Within GGA-PBEsol, BeZnSe2 [R3m] is found to have an elastic tensor component C33 of 145.8 GPa, an elastic tensor component C44 of 33.56 GPa, a Poisson's ratio (Voigt–Reuss–Hill average) of 0.277, a speed of sound (longitudinal, polycrystalline) of 4.957 km/s, a polycrystalline transverse sound velocity of 2.752 km/s and a θD from elastic constants of 338.6 K. Within GGA-PBEsol, TiWAl6 intermetallic [P4/mmm, tetragonal] is found to have an elastic tensor component C33 of 277.2 GPa, an elastic tensor component C44 of 106.0 GPa, a Poisson's ratio (Voigt–Reuss–Hill average) of 0.204, a speed of sound (longitudinal, polycrystalline) of 6.958 km/s, a polycrystalline transverse sound velocity of 4.243 km/s and a θD from elastic constants of 564.7 K. the lanthanum iodide LaI3 [P63/m, hexagonal] was studied in GGA-PBE, where its elastic tensor component C33 equals 40.24 GPa, its elastic tensor component C44 equals 17.75 GPa, its Poisson's ratio (Voigt–Reuss–Hill average) equals 0.281, its speed of sound (longitudinal, polycrystalline) equals 2.119 km/s, its polycrystalline transverse sound velocity equals 1.170 km/s and its θD from elastic constants equals 112.2 K. xenotime-type LuAsO4 was studied in GGA-PBEsol, where its elastic tensor component C33 equals 341.1 GPa, its elastic tensor component C44 equals 69.12 GPa, its Poisson's ratio (Voigt–Reuss–Hill average) equals 0.309, its speed of sound (longitudinal, polycrystalline) equals 5.817 km/s, its polycrystalline transverse sound velocity equals 3.058 km/s and its θD from elastic constants equals 436.8 K. the scandium copper sulfide ScCuS2 [P3m1, trigonal] was studied in GGA-PBEsol, where its elastic tensor component C33 equals 164.9 GPa, its elastic tensor component C44 equals 31.63 GPa, its Poisson's ratio (Voigt–Reuss–Hill average) equals 0.316, its speed of sound (longitudinal, polycrystalline) equals 6.081 km/s, its polycrystalline transverse sound velocity equals 3.155 km/s and its θD from elastic constants equals 404.4 K. Within GGA-PBEsol, Ti2CuAl [P4/mmm] is found to have an elastic tensor component C33 of 183.3 GPa, an elastic tensor component C44 of 107.3 GPa, a Poisson's ratio (Voigt–Reuss–Hill average) of 0.287, a speed of sound (longitudinal, polycrystalline) of 6.435 km/s, a polycrystalline transverse sound velocity of 3.515 km/s and a θD from elastic constants of 476.2 K. chalcopyrite Ga0.5Al0.5As was studied in GGA-PBEsol, where its elastic tensor component C33 equals 108.9 GPa, its elastic tensor component C44 equals 52.91 GPa, its Poisson's ratio (Voigt–Reuss–Hill average) equals 0.258, its HV (empirical estimate) equals 6.212 GPa, its speed of sound (longitudinal, polycrystalline) equals 5.298 km/s and its polycrystalline transverse sound velocity equals 3.027 km/s. the niobium zirconium nitride Nb3ZrN4 [P-6m2, hexagonal] was studied in r²SCAN, where its elastic tensor component C33 equals 642.8 GPa, its elastic tensor component C44 equals 170.7 GPa, its Poisson's ratio (Voigt–Reuss–Hill average) equals 0.243, its speed of sound (longitudinal, polycrystalline) equals 8.399 km/s, its polycrystalline transverse sound velocity equals 4.894 km/s and its θD from elastic constants equals 727.6 K.